O-adsorbed W(110) (θ = 4.7 O/nm², initially adsorbate-free surface), reaction O(g) → O(surface), A = 0.85 nm² per surface cell by rev-vdW-DF2//r²SCAN+rVV10 (remark: r2SCAN+rVV10 missed its lab check) -> mean reaction energy (from zero up to this coverage) -7.44 eV